DFT results

a single V adatom on Au(111) / r²SCAN+rVV10 / ΔE for adatom–surface atom exchange: -1.045 eV